Calculated properties

| formula | space group | case | method | remark | result |
|---|---|---|---|---|---|
| the aqueous oxidation of the Si-Si bond of Si(SiH3)F2-SiH3 (a cluster model of silicon) by HO2⁻ | - | 1 further explicit water, etchant at 1 mol/L, multistep oxidation | DLPNO-CCSD(T)/CBS//B3LYP-D4 plus ωB97M-V/SMD solvation | this method missed its lab check; the change with temperature is unreliable; with so few waters the barrier may be far off | log10 of the pseudo-first-order Eyring rate constant per bond in s⁻¹ at 80 °C and 1 mol/L etchant 7.9 |
| gadolinium and fluorine co-doped monoclinic Hf₀.₅Zr₀.₅O₂ (P21/c) with cation-site and anion-site dopant fractions of 12.5% and 6.25% respectively | - | relaxed lattice parameters and positions (zero stress), one Hf₁₄Zr₁₄Gd₄O₆₀F₄ SQS, no configurational averaging | r2SCAN+rVV10 | not checked against measurements | bulk modulus (Voigt–Reuss–Hill average) 171 GPa; polycrystalline shear modulus in the Hill approximation 86 GPa |
| hydroxylated α-Al₂O₃(0001) with a bridging OH density of 15.3 nm⁻² | - | band of the O-H stretch of OH bonded to two Al (the higher in wavenumber of 2 such; 2 modes per cell) at the reacting site before the step O-H* + RuCp2 → O-Ru(C5H5)* + CpH, 1.4 nm² surface cell | r2SCAN+rVV10 | - | average length of the bonds undergoing the stretching vibration 0.957 angstrom; bond-parallel Cartesian force constant k_∥ between the two bonded atoms 51.1 eV/Å² |
| nitrogen dangling bond with two Si neighbours and one Ga neighbour plus an added H atom, near the interface of Si₃N₄ grown on the polar faces of GaN | - | interface 1, GaN (0001) (Ga face)/amorphous Si₃N₄, d = 1.4 Å into the Si₃N₄ | DFT (r2SCAN) | one site in one model; a lower structure may be missing; not checked against measurements | hydrogen binding energy relative to the interstitial 1.8 Å inside amorphous Si₃N₄, with the Fermi level at the middle of the GaN band gap (positive if bound) -0.32 eV; H dissociation energy to an interstitial site 1.8 Å into a-Si₃N₄, E_F at the GaN CBM (positive if bound) -0.32 eV |
| pristine monoclinic ZrO₂(1̄11) | - | Si atom (in SiH3; bonded to 3 H, and to O of the surface) of reacted SiH3Cl (split into SiH3 (on O) and Cl (on Zr)), surface coverage 0.75 nm⁻² | HSE06 ΔSCF on r2SCAN+rVV10 geometries | its lab check passed, but had no case like this; other products may be lower | Si 2p3/2 binding energy (referenced to the vacuum level of the adsorbate-free surface, calibrated to one measured line) 106.43 eV |
| hydroxylated (101) face of α-cristobalite SiO₂ with 4.9 OH nm⁻² present as single silanols | - | gain peak (mostly the umbrella of CH3 bonded to C) in the infrared difference spectrum (after less before, reacting groups only, field normal to the surface, 20 cm-1 line width) of the step O-HfCl3* + iPrOH → O-HfCl2(OiPr)* + HCl (earlier: HfCl4 binds at O-H and loses Cl as HCl), 1.6 nm² surface cell | r2SCAN+rVV10 | not checked against measurements; the product may have lower forms | IR intensity gain per cell, expressed as a single line of equal peak height 6.6 km/mol |
| cubic ordered Ga₀.₂₅Al₀.₇₅P | P4̄3m | Cr_Al defect, chemically ordered alloy | hybrid DFT (HSE06) | this method missed its lab check on levels | ZPL for capture of a valence-band hole (initial charge state -1) 1.29 eV; relaxation energy for hole capture in charge state -1 0.21 eV; average phonon energy for hole capture in charge state -1 36 meV; Huang–Rhys factor (lower bound) for hole capture in the -1 charge state 6.0; classical NMP hole-capture barrier (initial charge state -1) 1.34 eV; vertical emission energy for radiative hole capture by the -1 state 1.07 eV |
| substitutional Hf on the Ta site 3.7 Å below the N-terminated ε-TaN(101̄1) surface | - | - | rev-vdW-DF2 | - | height of Hf relative to the top atomic plane of the clean surface -3.69 angstrom; Hf displacement from the ideal lattice site 0.01 angstrom; nearest-neighbor Hf–N distance 2.18 angstrom; nearest-neighbor Hf–Ta distance 2.94 angstrom; Hf Bader charge 1.89 e; largest host-lattice atomic displacement u_max 0.06 angstrom |